{"formula": "rutile TiO2 with 1 Ga for Ti and 1 V for Ti in 16 formula units", "case": "lowest arrangement found, stress-free, space group Cm, the ideal rutile cell's axes a ≤ b, single domain at 0 K and fixed strain", "xc": "DFT (PBEsol)", "remark": "the same calculation in r2SCAN+rVV10 missed its lab check; the cell is polar, so this may be a frozen ferroelectric's response; undoped rutile TiO2 comes out much too soft", "c-axis relative permittivity between −1 and +1 MV/cm": 217, "induced polarization at 1 MV/cm in the stiffer direction along the c axis [μC cm⁻²]": 17.63, "stored energy density at 1 MV/cm along c (stiffer field polarity) [J/cm³]": 8.34, "P_ind (1 MV/cm, c axis, softer polarity) [μC cm⁻²]": 20.70, "ESD at 1 MV/cm (along c, softer polarity) [J/cm³]": 8.17}
{"formula": "rock-salt (B1) MgO in which 4 Mg are replaced by Y and 2 Mg are removed, per 16 formula units", "case": "lowest-energy configuration found, zero stress, space group C2, pseudocubic axes a ≤ b ≤ c, single-domain response at 0 K and constant strain", "xc": "DFT (PBEsol)", "remark": "not checked against measurements; r2SCAN+rVV10 misses the rise in permittivity seen in real (Be,Mg)O films", "c-axis relative permittivity between −1 and +1 MV/cm": 28.6, "induced polarization at 1 MV/cm in the stiffer direction along the c axis [μC cm⁻²]": 2.44, "stored energy density at 1 MV/cm along c (stiffer field polarity) [J/cm³]": 1.21, "P_ind (1 MV/cm, c axis, softer polarity) [μC cm⁻²]": 2.44, "ESD at 1 MV/cm (along c, softer polarity) [J/cm³]": 1.22}
{"formula": "perovskite BaTiO3 with 2 La for Ba and 2 Ga for Ti in 8 formula units", "case": "one quasi-random cell, stress-free, space group Cm, pseudocubic axes a ≤ b ≤ c, single domain at 0 K and fixed strain", "xc": "DFT (PBEsol)", "remark": "the same calculation in r2SCAN+rVV10 missed its lab check; seems to include a switch that may be irreversible; the cell is polar, so this may be a frozen ferroelectric's response", "relative permittivity εr in the a direction from the D–E chord between ±1 MV/cm": 192, "P_ind at 1 MV/cm along the less polarizable of +a and −a [μC cm⁻²]": 10.39, "ESD at 1 MV/cm along a (stiffer bias polarity) [J/cm³]": 4.19, "dielectric polarisation induced along a by a 1 MV cm⁻¹ field in the higher-permittivity sense [μC cm⁻²]": 23.50, "stored energy density ∫E dP from 0 to 1 MV/cm along a, in the softer sense [J/cm³]": 4.08}
{"formula": "MgO:Be (rock salt, 6 Be_Mg in 16 f.u.)", "case": "one SQS supercell relaxed to zero stress, P1 symmetry, apc ≤ bpc ≤ cpc, monodomain, fixed-strain response at T = 0 K", "xc": "DFT (PBEsol)", "remark": "not checked against measurements; the rock-salt cell is probably only metastable; the rock-salt cell is far from its ideal form; r2SCAN+rVV10 misses the rise in permittivity seen in real (Be,Mg)O films", "c-axis relative permittivity between −1 and +1 MV/cm": 16.6, "induced polarization at 1 MV/cm in the stiffer direction along the c axis [μC cm⁻²]": 1.35, "stored energy density at 1 MV/cm along c (stiffer field polarity) [J/cm³]": 0.67, "P_ind (1 MV/cm, c axis, softer polarity) [μC cm⁻²]": 1.41, "ESD at 1 MV/cm (along c, softer polarity) [J/cm³]": 0.71}
{"formula": "Ruddlesden-Popper Sr5Ti4O13 supercell (2 f.u.) in which Pb replaces 1 of the Sr atoms", "case": "stress-free, space group P1, the ideal Ruddlesden-Popper cell's axes a ≤ b, single domain at 0 K and fixed strain", "xc": "r2SCAN+rVV10 with PBEsol's Born charges and ε∞", "remark": "this method missed its lab check; the cell is polar, so this may be a frozen ferroelectric's response", "relative permittivity εr in the a direction from the D–E chord between ±1 MV/cm": 179, "P_ind at 1 MV/cm along the less polarizable of +a and −a [μC cm⁻²]": 15.61, "ESD at 1 MV/cm along a (stiffer bias polarity) [J/cm³]": 5.51, "dielectric polarisation induced along a by a 1 MV cm⁻¹ field in the higher-permittivity sense [μC cm⁻²]": 16.00, "stored energy density ∫E dP from 0 to 1 MV/cm along a, in the softer sense [J/cm³]": 5.63}
{"formula": "anatase TiO2 with 1 P for Ti and 1 N for O in 16 formula units", "case": "lowest arrangement found, stress-free, space group P1, the ideal anatase cell's axes a ≤ b, single domain at 0 K and fixed strain", "xc": "DFT (LDA)", "remark": "the same calculation in r2SCAN+rVV10 missed its lab check; the cell is polar, so this may be a frozen ferroelectric's response", "b-axis relative permittivity between −1 and +1 MV/cm": 44.6, "induced polarization along b at 1 MV/cm (stiffer sense) [μC cm⁻²]": 3.84, "energy-storage density W at E = 1 MV/cm (E ∥ b, stiffer polarity) [J/cm³]": 1.91, "b-axis polarisation at 1 MV/cm relative to zero field (softer sense) [μC cm⁻²]": 3.88, "stored energy density ∫E dP from 0 to 1 MV/cm along b, on the softer side of the P–E curve [J/cm³]": 1.94}
{"formula": "perovskite BaTiO3 with 2 Sr for Ba and 2 Zr for Ti in 8 formula units", "case": "one quasi-random cell, stress-free, space group Cm, pseudocubic axes a ≤ b ≤ c, single domain at 0 K and fixed strain", "xc": "DFT (PBEsol)", "remark": "the same calculation in r2SCAN+rVV10 missed its lab check; the cell is polar, so this may be a frozen ferroelectric's response", "b-axis relative permittivity between −1 and +1 MV/cm": 64.3, "induced polarization along b at 1 MV/cm (stiffer sense) [μC cm⁻²]": 4.79, "energy-storage density W at E = 1 MV/cm (E ∥ b, stiffer polarity) [J/cm³]": 2.30, "b-axis polarisation at 1 MV/cm relative to zero field (softer sense) [μC cm⁻²]": 6.42, "stored energy density ∫E dP from 0 to 1 MV/cm along b, on the softer side of the P–E curve [J/cm³]": 3.50}
{"formula": "perovskite (BaTiO3)_8 cell with 1 H inserted interstitially and Al occupying 1 of the Ti positions", "case": "lowest-energy configuration found, zero stress, space group P1, pseudocubic axes a ≤ b ≤ c, single-domain response at 0 K and constant strain", "xc": "DFT (PBEsol)", "remark": "the same calculation in r2SCAN+rVV10 missed its lab check; the cell is polar, so this may be a frozen ferroelectric's response", "relative permittivity εr in the a direction from the D–E chord between ±1 MV/cm": 133, "P_ind at 1 MV/cm along the less polarizable of +a and −a [μC cm⁻²]": 11.21, "ESD at 1 MV/cm along a (stiffer bias polarity) [J/cm³]": 5.03, "dielectric polarisation induced along a by a 1 MV cm⁻¹ field in the higher-permittivity sense [μC cm⁻²]": 12.13, "stored energy density ∫E dP from 0 to 1 MV/cm along a, in the softer sense [J/cm³]": 4.19}
{"formula": "anatase TiO2 with 4 P for Ti and 1 Ti vacancy in 12 formula units", "case": "lowest arrangement found, stress-free, space group P1, the ideal anatase cell's axes a ≤ b, single domain at 0 K and fixed strain", "xc": "DFT (LDA)", "remark": "the same calculation in r2SCAN+rVV10 missed its lab check; the anatase cell is partly reconstructed", "b-axis relative permittivity between −1 and +1 MV/cm": 24.6, "induced polarization along b at 1 MV/cm (stiffer sense) [μC cm⁻²]": 2.02, "energy-storage density W at E = 1 MV/cm (E ∥ b, stiffer polarity) [J/cm³]": 1.00, "b-axis polarisation at 1 MV/cm relative to zero field (softer sense) [μC cm⁻²]": 2.16, "stored energy density ∫E dP from 0 to 1 MV/cm along b, on the softer side of the P–E curve [J/cm³]": 1.09}
{"formula": "K/Ta co-doped perovskite BaTiO3 (2 K_Ba + 2 Ta_Ti per 8 f.u.)", "case": "one special quasirandom structure, relaxed to σ = 0, space group Cm, pseudocubic a ≤ b ≤ c, single-domain, T = 0 K, constant strain", "xc": "r2SCAN+rVV10 with PBEsol's Born charges and ε∞", "remark": "this method missed its lab check; the cell is polar, so this may be a frozen ferroelectric's response", "b-axis relative permittivity between −1 and +1 MV/cm": 70.4, "induced polarization along b at 1 MV/cm (stiffer sense) [μC cm⁻²]": 5.28, "energy-storage density W at E = 1 MV/cm (E ∥ b, stiffer polarity) [J/cm³]": 2.49, "b-axis polarisation at 1 MV/cm relative to zero field (softer sense) [μC cm⁻²]": 7.01, "stored energy density ∫E dP from 0 to 1 MV/cm along b, on the softer side of the P–E curve [J/cm³]": 3.62}
{"formula": "Zn-doped rutile TiO2 with 1 Zn replacing Ti and 2 interstitial H per 16 formula units", "case": "minimum-energy arrangement found, unstressed, SG P-1, parent rutile axes a ≤ b, single domain, T = 0 K, fixed strain", "xc": "DFT (LDA)", "remark": "the same calculation in r2SCAN+rVV10 missed its lab check; the rutile cell can't hold a distortion that may lower it; functionals disagree on whether it's polar; undoped rutile TiO2 comes out much too soft", "c-axis relative permittivity between −1 and +1 MV/cm": 180, "field-induced polarization at 1 MV/cm along the c axis [μC cm⁻²]": 15.83, "ESD at 1 MV/cm along c [J/cm³]": 7.37}
{"formula": "(110) superlattice composed of the perovskites BaTiO3 and BaSnO3", "case": "alternating 1 and 1 cation layers, zero stress, P4mm, pseudocubic a ≤ b, monodomain at 0 K, clamped", "xc": "r2SCAN+rVV10 with PBEsol's Born charges and ε∞", "remark": "this method missed its lab check", "finite-field dielectric constant along the stacking direction between ±1 MV/cm": 29.0, "induced polarization perpendicular to the layers at E = 1 MV/cm [μC cm⁻²]": 2.48, "out-of-plane ESD at 1 MV/cm [J/cm³]": 1.24}
{"formula": "perovskite-type BaTiO3 in which neodymium replaces 6 of the barium atoms and aluminum replaces 6 of the titanium atoms in 8 formula units", "case": "one quasi-random cell, stress-free, space group Ama2, pseudocubic axes a ≤ b ≤ c, single domain at 0 K and fixed strain", "xc": "r2SCAN+rVV10 with PBEsol's Born charges and ε∞", "remark": "not checked against measurements", "relative permittivity εr in the a direction from the D–E chord between ±1 MV/cm": 36.6, "Pa(1 MV/cm) − Pa(0) [μC cm⁻²]": 3.15, "capacitive energy density at an a-axis electric field of 1 MV/cm [J/cm³]": 1.57}
{"formula": "Pb/F co-substituted anatase TiO2 with 1 Pb on the Ti sublattice and 2 F on the O sublattice per 16 f.u.", "case": "lowest-energy config. found, stress = 0, SG P-4m2, ideal anatase axes, a ≤ b, single domain, const. strain, T = 0 K", "xc": "DFT (LDA)", "remark": "the same calculation in r2SCAN+rVV10 missed its lab check", "b-axis relative permittivity between −1 and +1 MV/cm": 44.5, "P(1 MV/cm) − P(0) along b [μC cm⁻²]": 3.85, "dielectric energy density at an applied field of 1 MV/cm in the b direction [J/cm³]": 1.92}
{"formula": "a (111) superlattice of perovskite SrZrO3 and BaZrO3", "case": "2 and 2 cation planes in turn, stress-free, space group P-1, pseudocubic axes a ≤ b ≤ c, single domain at 0 K and fixed strain", "xc": "DFT (PBEsol)", "remark": "not checked against measurements; its symmetry isn't settled", "finite-field dielectric constant along the stacking direction between ±1 MV/cm": 69.9, "induced polarization perpendicular to the layers at E = 1 MV/cm [μC cm⁻²]": 6.10, "out-of-plane ESD at 1 MV/cm [J/cm³]": 3.13}
{"formula": "perovskite (BaZrO3)_8 cell with 1 H inserted interstitially and In occupying 1 of the Zr positions", "case": "most stable configuration found, fully relaxed, Pm symmetry, pseudocubic a ≤ b ≤ c, clamped single-domain values at 0 K", "xc": "DFT (PBEsol)", "remark": "not checked against measurements", "b-axis relative permittivity between −1 and +1 MV/cm": 54.1, "induced polarization along b at 1 MV/cm (stiffer sense) [μC cm⁻²]": 4.71, "energy-storage density W at E = 1 MV/cm (E ∥ b, stiffer polarity) [J/cm³]": 2.33, "b-axis polarisation at 1 MV/cm relative to zero field (softer sense) [μC cm⁻²]": 4.71, "stored energy density ∫E dP from 0 to 1 MV/cm along b, on the softer side of the P–E curve [J/cm³]": 2.34}
{"formula": "perovskite (SrZrO3)_8 cell with Mg occupying 1 and W occupying 1 of the Zr positions", "case": "lowest-energy ordering found, zero-stress cell, space group P-1, pseudocubic lattice parameters a ≤ b ≤ c, single domain at 0 K under fixed strain", "xc": "r2SCAN+rVV10 with PBEsol's Born charges and ε∞", "remark": "not checked against measurements", "b-axis relative permittivity between −1 and +1 MV/cm": 44.2, "P(1 MV/cm) − P(0) along b [μC cm⁻²]": 3.82, "dielectric energy density at an applied field of 1 MV/cm in the b direction [J/cm³]": 1.88}
{"formula": "anatase TiO2 co-doped with 1 Sc substituting for Ti and 1 interstitial Li per 16 formula units", "case": "minimum-energy configuration found, stress-free cell, Pmm2 symmetry, a ≤ b referred to the ideal anatase cell, single domain at 0 K, mechanically clamped", "xc": "r2SCAN+rVV10 with PBEsol's Born charges and ε∞", "remark": "this method missed its lab check; the cell is polar, so this may be a frozen ferroelectric's response", "relative permittivity εr in the a direction from the D–E chord between ±1 MV/cm": 72.2, "Pa(1 MV/cm) − Pa(0) [μC cm⁻²]": 6.31, "capacitive energy density at an a-axis electric field of 1 MV/cm [J/cm³]": 2.95}
{"formula": "Ruddlesden-Popper Sr4Ti3O10 with 4 Pb for Sr in 2 formula units", "case": "lowest arrangement found, stress-free, space group P1, the ideal Ruddlesden-Popper cell's axes a ≤ b, single domain at 0 K and fixed strain", "xc": "DFT (LDA)", "remark": "the same calculation in r2SCAN+rVV10 missed its lab check; the cell is polar, so this may be a frozen ferroelectric's response", "relative permittivity εr in the a direction from the D–E chord between ±1 MV/cm": 117, "P_ind at 1 MV/cm along the less polarizable of +a and −a [μC cm⁻²]": 10.15, "ESD at 1 MV/cm along a (stiffer bias polarity) [J/cm³]": 4.68, "dielectric polarisation induced along a by a 1 MV cm⁻¹ field in the higher-permittivity sense [μC cm⁻²]": 10.37, "stored energy density ∫E dP from 0 to 1 MV/cm along a, in the softer sense [J/cm³]": 4.80}
{"formula": "coherent, periodic multilayer of rock-salt-type MgO and ZnO with layers parallel to (001)", "case": "alternating 3 and 1 cation layers, zero stress, P4/mmm, pseudocubic a ≤ b, monodomain at 0 K, clamped", "xc": "DFT (LDA)", "remark": "not checked against measurements; r2SCAN+rVV10 misses the rise in permittivity seen in real (Be,Mg)O films", "finite-field dielectric constant along the stacking direction between ±1 MV/cm": 11.5, "induced polarization perpendicular to the layers at E = 1 MV/cm [μC cm⁻²]": 0.93, "out-of-plane ESD at 1 MV/cm [J/cm³]": 0.46}
{"formula": "rutile-type TiO2 with 1 Zn and 2 Ta substituted on the Ti sublattice per 16-formula-unit cell", "case": "Cm symmetry, lowest in energy of the configurations tested, zero-stress cell, axes as in ideal rutile (a ≤ b), single domain at constant strain and 0 K", "xc": "DFT (LDA)", "remark": "the same calculation in r2SCAN+rVV10 missed its lab check; the rutile cell can't hold a distortion that may lower it; functionals disagree on how polar it is; the cell is polar, so this may be a frozen ferroelectric's response; undoped rutile TiO2 comes out much too soft", "c-axis relative permittivity between −1 and +1 MV/cm": 223, "induced polarization at 1 MV/cm in the stiffer direction along the c axis [μC cm⁻²]": 17.69, "stored energy density at 1 MV/cm along c (stiffer field polarity) [J/cm³]": 7.18, "P_ind (1 MV/cm, c axis, softer polarity) [μC cm⁻²]": 21.67, "ESD at 1 MV/cm (along c, softer polarity) [J/cm³]": 8.53}
{"formula": "(La + V)-doped rutile TiO2 (16-f.u. cell, Ti sites substituted with 1 La and 1 V)", "case": "configuration: lowest energy found, geometry: stress-free, space group: P1, axes: ideal rutile with a ≤ b, single domain, 0 K, fixed strain", "xc": "DFT (LDA)", "remark": "the same calculation in r2SCAN+rVV10 missed its lab check; the rutile cell is partly reconstructed; the rutile cell can't hold a distortion that may lower it; the cell is polar, so this may be a frozen ferroelectric's response; undoped rutile TiO2 comes out much too soft", "c-axis relative permittivity between −1 and +1 MV/cm": 234, "induced polarization at 1 MV/cm in the stiffer direction along the c axis [μC cm⁻²]": 18.28, "stored energy density at 1 MV/cm along c (stiffer field polarity) [J/cm³]": 8.81, "P_ind (1 MV/cm, c axis, softer polarity) [μC cm⁻²]": 22.95, "ESD at 1 MV/cm (along c, softer polarity) [J/cm³]": 11.82}
{"formula": "perovskite BaTiO3 with 1 Bi and 1 K co-substituted on the Ba site in 8 formula units", "case": "lowest-energy ordering found, zero-stress cell, space group P4mm, pseudocubic lattice parameters a ≤ b ≤ c, single domain at 0 K under fixed strain", "xc": "DFT (LDA)", "remark": "the same calculation in r2SCAN+rVV10 missed its lab check; functionals give different space groups; the cell is polar, so this may be a frozen ferroelectric's response", "b-axis relative permittivity between −1 and +1 MV/cm": 157, "P(1 MV/cm) − P(0) along b [μC cm⁻²]": 13.85, "dielectric energy density at an applied field of 1 MV/cm in the b direction [J/cm³]": 5.34}